MACE-MPA-0 (machine-learned potential) predicts that NaBa₃SrTa₃O₁₂ (space group R-3m, #166) has a highest phonon frequency at q = 0 for the cell used in the calculation of 785.2 cm-1.
r2SCAN meta-GGA gives Ac₄O₄BrCl₃ (space group I4mm, #107) a highest phonon frequency at q = 0 for the cell used in the calculation of 490.6 cm-1 and a ΔE_mix vs. P4/nmm AcOBr and P4/nmm AcOCl of 5.157 meV/atom.
PET-OMat-S (machine-learned potential) predicts that La₆Ru₆ZnCd₂ (space group Immm, #71) has a highest phonon frequency at q = 0 for the cell used in the calculation of 169.9 cm-1 and a ΔE_mix vs. Immm La₂Ru₂Zn and Immm La₂Ru₂Cd of 4.859 meV/atom.
Tersoff (force field) predicts that Ge (germanium) (space group I4/mmm, #139) has a highest phonon frequency at q = 0 for the cell used in the calculation of 364.1 cm-1.
PET-OMat-S (machine-learned potential) predicts that Cu₄NiAgAl₆ (space group I4/mmm, #139) has a highest phonon frequency at q = 0 for the cell used in the calculation of 319.1 cm-1.
MACE-MPA-0+D3(BJ) (machine-learned potential) predicts that LiH₃S₂ (space group C2/m, #12) (remark: doubtful: it relaxed to a cell whose proportions differ from the given one's by over 8%) has a highest phonon frequency at q = 0 for the cell used in the calculation of 2539 cm-1.
MACE-MPA-0 (machine-learned potential) predicts that Cs3TlCd2Ti2O8 (space group P-4) has a highest phonon frequency at q = 0 for the cell used in the calculation of 731.8 cm-1.
HSE06+D3(BJ) gives NbPt₃S₈ (space group P-3m1, #164) a highest phonon frequency at q = 0 for the cell used in the calculation of 368.1 cm-1.
HISS+SOC gives BaSrNi₂O₆ (space group P-6m2, #187) a highest phonon frequency at q = 0 for the cell used in the calculation of 712.2 cm-1.
DFT (PBEsol) predicts that Li₂O (dilithium oxide) (space group Fm-3m, #225) has a highest phonon frequency at q = 0 for the cell used in the calculation of 728.6 cm-1.
MACE-MPA-0 (machine-learned potential) gives Ta2Ni3Rh (space group Amm2) a highest phonon frequency at q = 0 for the cell used in the calculation of 204.3 cm-1.
DFT (PBEsol) gives ZrTi₃N₄H₄ (space group I4mm, #107) a highest phonon frequency at q = 0 for the cell used in the calculation of 1093 cm-1.
PET-OMAD-S (machine-learned potential) predicts that Ba₂SrY₃Ag₃In₃ (space group Imm2, #44) has a highest phonon frequency at q = 0 for the cell used in the calculation of 142.1 cm-1 and a ΔE_mix vs. F-43m SrYAgIn and F-43m BaYAgIn of 0.462 meV/atom.
MACE-MPA-0+D3(BJ) (machine-learned potential) gives KAg₃ZrSe₃S (space group R3m, #160) a highest phonon frequency at q = 0 for the cell used in the calculation of 390.3 cm-1 and a ΔE_mix vs. P-43m KAg₃ZrSe₄ and P-43m KAg₃ZrS₄ of -15.46 meV/atom.
SevenNet-l3i5 (machine-learned potential) gives CuAgB2F10 (space group P4) a highest phonon frequency at q = 0 for the cell used in the calculation of 989.5 cm-1.
DFT (PBEsol) predicts that KLiTa₂O₆ (space group R3, #146) has a highest phonon frequency at q = 0 for the cell used in the calculation of 937.0 cm-1.
PET-MAD-S 1.6 (machine-learned potential) gives AgRa₂ReS₅O (space group I4mm, #107) a highest phonon frequency at q = 0 for the cell used in the calculation of 745.2 cm-1 and a ΔE_mix vs. Fm-3m AgRa₂ReO₆ and Fm-3m AgRa₂ReS₆ of -18.93 meV/atom.
SevenNet-0 (machine-learned potential) gives Cs₂KLi₃Se₃O₁₂ (space group Imm2, #44) a highest phonon frequency at q = 0 for the cell used in the calculation of 914.6 cm-1.
MACE-MPA-0 (machine-learned potential) gives HfTi3Pt6 (space group Amm2) a highest phonon frequency at q = 0 for the cell used in the calculation of 227.6 cm-1 and a ΔE_mix vs. I4/mmm Hf₂Pt₃ and I4/mmm Ti₂Pt₃ of 5.770 meV/atom.
MACE-MPA-0 (machine-learned potential) predicts that Pb4HgSe5 (space group C2/m) has a highest phonon frequency at q = 0 for the cell used in the calculation of 137.8 cm-1.
PET-OMAD-S (machine-learned potential) gives ScAlV2O8 (space group I-4m2) a highest phonon frequency at q = 0 for the cell used in the calculation of 974.4 cm-1.
DFT (PBEsol) predicts that rhombohedral KO3I (space group R3m) has a highest phonon frequency at q = 0 for the cell used in the calculation of 755.5 cm-1.
SevenNet-l3i5 (machine-learned potential) predicts that ZrTaSi₂C₄ (space group P1, #1) has a highest phonon frequency at q = 0 for the cell used in the calculation of 821.3 cm-1 and a ΔE_mix vs. Cm TaSiC₂ and Cm ZrSiC₂ of -20.08 meV/atom.
SevenNet-0 (machine-learned potential) gives Ga₈N (space group I4/mmm, #139) a highest phonon frequency at q = 0 for the cell used in the calculation of 175.4 cm-1.